the gas-phase reaction Al(CH3)3 + cyclo[OSiH2OSiH2] → Al(OSiH2OSiH2CH3)(CH3)2, second reactant: a molecular model of a siloxane ring of two Si; surface modeled: silica by transition-state theory with Eckart tunneling on CCSD(T)//ωB97X-D3(BJ) (remark: not checked against measurements; overstated, as the saddle lies below the reactants) → log10 k at 100 °C (high-pressure limit, k in cm³ molecule⁻¹ s⁻¹) -9.5, log10 k at 200 °C (high-pressure limit, k in cm³ molecule⁻¹ s⁻¹) -9.6, log10 k at 300 °C (high-pressure limit, k in cm³ molecule⁻¹ s⁻¹) -10.2, log10 k at 400 °C (high-pressure limit, k in cm³ molecule⁻¹ s⁻¹) -10.7
a-HfO2 with an OH site density of 6.7 sites/nm², reaction Ru(tmm)(CO)3 → Ru(tmm)(CO)2* + CO (Ru(tmm)(CO)3 = tricarbonyl(trimethylenemethane)ruthenium) at a full inhibitor layer of bis(dimethylamino)dimethylsilane (bound by SiMe2(NMe2)2 + H* → SiC4H12N* + C2H7N; 1.7 per nm²), simulation cell cross-section 1.19 nm² by r²SCAN+rVV10 (remark: one patch of a glass that a learned potential made) → Ru–O distance between the reacting atoms in the transition state 3.11 Å, Ru–C distance between the reacting atoms in the transition state 3.23 Å